{"formula": "Ga3AuSc4", "sg": "P4/mmm", "xc": "DFT-PBEsol", "density of states within about 0.4 eV of the Fermi level [states/eV per atom]": 0.674}
{"formula": "Cu3MgSr2As4", "sg": "C222", "xc": "r2SCAN+rVV10", "density of states within about 0.4 eV of the Fermi level [states/eV per atom]": 0.143}
{"formula": "hexagonal WC", "case": "lutetium on the tungsten site, 1-in-18 replacement", "xc": "r2SCAN+rVV10", "remark": "doubtful: the average over energy may be far from the value at the Fermi level itself, and can even change the other way", "density of states within about 0.4 eV of the Fermi level [states/eV per atom]": 0.301}
{"formula": "AuIrTi", "sg": "C2/m", "xc": "DFT-HSE06", "density of states within about 0.4 eV of the Fermi level [states/eV per atom]": 0.400}
{"formula": "TaCoNiAl", "sg": "F-43m", "case": "Nb substituting for Ta, 1 in 8", "xc": "DFT-HSE06", "density of states within about 0.4 eV of the Fermi level [states/eV per atom]": 0.390, "spin polarisation near the Fermi level [%]": -21.86, "net spin moment of the cell [μB]": 17.36, "largest spin moment on one atom [μB]": 1.750}
{"formula": "AlFe3Si2", "sg": "P4/mmm", "case": "cobalt on the iron site (next to 4 Al, 6 Fe and 4 Si), 1-in-12 replacement", "xc": "DFT-r2SCAN", "density of states within about 0.4 eV of the Fermi level [states/eV per atom]": 0.425}
{"formula": "MgAg6Al", "sg": "P4/mmm", "case": "neutral Mg-on-Al antisite, 32-atom cell", "xc": "DFT-HSE06", "density of states within about 0.4 eV of the Fermi level [states/eV per atom]": 0.244}
{"formula": "V2Mo2STe7", "sg": "P3m1", "xc": "r2SCAN+rVV10", "density of states within about 0.4 eV of the Fermi level [states/eV per atom]": 0.343, "spin polarisation near the Fermi level [%]": 26.33, "largest spin moment on one atom [μB]": 1.358}
{"formula": "InPd4Y5", "sg": "P4/mmm", "case": "lanthanum on the yttrium site (14-fold site), 1-in-20 replacement", "xc": "SG4", "density of states within about 0.4 eV of the Fermi level [states/eV per atom]": 0.676}
{"formula": "Ag2CoSc6", "sg": "Amm2", "xc": "HISS", "density of states within about 0.4 eV of the Fermi level [states/eV per atom]": 0.886}
{"formula": "HfMoN2", "sg": "P-6m2", "case": "W substituting for Hf, 25% W", "xc": "SCAN", "density of states within about 0.4 eV of the Fermi level [states/eV per atom]": 0.413}
{"formula": "Ir3VY2", "sg": "R-3m", "case": "neutral antisite yttrium on the vanadium sublattice, 24-atom supercell", "xc": "DFT-r2SCAN", "density of states within about 0.4 eV of the Fermi level [states/eV per atom]": 0.526}
{"formula": "CrTi3N4", "sg": "Pmmm", "case": "neutral hydrogen interstitial defect, 32-atom supercell", "xc": "DFT-PBEsol", "density of states within about 0.4 eV of the Fermi level [states/eV per atom]": 0.447, "spin polarisation near the Fermi level [%]": 7.63, "largest spin moment on one atom [μB]": 1.966}
{"formula": "PtTiTe4", "sg": "P-3m1", "case": "neutral titanium vacancy defect, 24-atom supercell", "xc": "rVV10", "density of states within about 0.4 eV of the Fermi level [states/eV per atom]": 0.479}
{"formula": "HfNbMnCo", "sg": "F-43m", "case": "neutral Mn vacancy, 32-atom cell", "xc": "TM", "density of states within about 0.4 eV of the Fermi level [states/eV per atom]": 0.624, "spin polarisation near the Fermi level [%]": 43.83, "net spin moment of the cell [μB]": 7.736, "largest spin moment on one atom [μB]": 1.241}
{"formula": "Hf2Ni9Al", "sg": "P4/mmm", "case": "neutral Al vacancy, 48-atom cell", "xc": "r2SCAN+rVV10", "density of states within about 0.4 eV of the Fermi level [states/eV per atom]": 0.563, "spin polarisation near the Fermi level [%]": -37.71, "net spin moment of the cell [μB]": 4.47, "largest spin moment on one atom [μB]": 0.481}